DFT results

[DD-PBE0 on HSE06 geometries] diamond cubic Si (Fd-3m), Pt on Si's site next to S on Si's site, charge 0, spin 1, about C3v symmetry, nucleus: Pt with 3 Si at 2.32 to 2.33 Å and 1 S at 2.42 Å, part of the defect and with the most spin (remark: transition-metal guests' couplings missed their lab check; the ground state is unsure; sensitive to the k-mesh; much of the isotropic part may be the PAW potential's error; rough, as it's sensitive to the k-mesh; the orbital term is left out, and may be large): isotropic ¹⁹⁵Pt hyperfine coupling constant A_iso = -222 MHz